Calculated properties

Formula & Space group & Theory & Result \\
\hline
Sn2GeSi & P-6m2 & PBEsol & elastic stiffness coefficient c33 122.6 GPa; elastic stiffness coefficient c44 28.29 GPa; ν_VRH 0.249; calculated Vickers hardness (empirical relation) 5.186 GPa; polycrystalline longitudinal elastic wave velocity v_l 4.503 km s⁻¹; polycrystalline shear wave velocity 2.604 km s⁻¹ \\
K2SrMgBi2 intermetallic & P-4m2 & PBEsol & elastic stiffness coefficient c33 31.05 GPa; elastic stiffness coefficient c44 6.92 GPa; ν_VRH 0.274; polycrystalline longitudinal elastic wave velocity v_l 2.680 km s⁻¹; polycrystalline shear wave velocity 1.495 km s⁻¹; Debye temperature Θ_D from the average sound velocity 147.0 K \\